First-principles data

r²SCAN + harmonic transition-state theory gives C diffusing interstitially in tetragonal TiAlN2 in I41/amd (C replacing N at rest, the N atom expelled, fastest in-plane direction of (001), 1 bar CH4 + 1 bar H2, ideal dilute solution, no compound phase) (remark: not checked against measurements) a base-10 logarithm of the permeability in atoms per meter per second at 100 °C of -75.8, a base-10 logarithm of the permeability in atoms per meter per second at 400 °C of -29.9 and a base-10 logarithm of the permeability in atoms per meter per second at 800 °C of -8.3. r²SCAN gives an O atom (bonded to 1 In, 1 Ga and 1 Zn; 3.95 Å from the defect) at interstitial H (charge +1; as a hydroxyl; nearest metals Ga at 2.3 Å, In at 2.6 Å, In at 2.8 Å, Ga at 3.1 Å and In at 3.2 Å) in amorphous In-Ga-Zn-O (In:Ga:Zn = 2:1:1) (remark: not checked against measurements; a learned potential made the glass; includes a lasting rearrangement of the glass; without the cell's charged background, about 0.2 eV higher per unit of positive charge; with the core hole its sign may differ) an O 1s binding energy shift in the initial-state approximation, relative to the O mean in the pristine film of -0.24 eV and an initial-state contribution to the O 1s binding energy shift, referenced to the same atom with no defect present of -0.15 eV. TASK on r²SCAN geometries gives Si3Ge (P-4m2) with B on 1.04% of the Si sites (3.8×10²⁰ cm⁻³) (ordered alloy, periodic array of neutral dopants, site beside 4 Si, at the undoped r2SCAN lattice, site symmetry -42m, no spin-orbit coupling) (remark: the same calculation in HSE06 missed its lab check; another form is close in energy, and other methods may prefer it) a theoretical change in the gap between the host-like VBM and CBM on doping of -0.032 eV. r²SCAN predicts that Mg_Al in α-Al2O3 in R-3c (spin magnetic moments of 1 and 0 μB in charge states 0 and -1, respectively) (remark: depends on the cell's size) has a ΔQ in the one-dimensional configuration coordinate diagram (0/-1) of 0.31 amu^½ Å and a maximum ionic displacement between the 0 and -1 charge states of 0.02 Å.